Computed values

formula  symmetry  functional  result
monoclinic GaMg3Pd  Pm  DFT-r2SCAN  average Bader volume per Mg atom 8.8 Å³; average Bader volume per Pd atom 36.0 Å³; average Bader volume per Ga atom 29.8 Å³
rhombohedral Al2IrSr  R-3m  DFT-r2SCAN  partial DOS of Sr 4d states at EF per eV and Sr atom 0.34; partial DOS of Ir 5d states at EF per eV and Ir atom 0.21; partial DOS of Al 3p states at EF per eV and Al atom 0.28
hexagonal Al3CoZr2  P6_3/mmc  DFT-r2SCAN  stiffness coefficient c11 252 GPa; stiffness coefficient c12 64.2 GPa; stiffness coefficient c13 67.4 GPa; stiffness coefficient c33 247 GPa; stiffness coefficient c44 94.9 GPa
monoclinic Be2Ce3Si4  C2/m  DFT-r2SCAN  formation energy per atom -0.69 eV per atom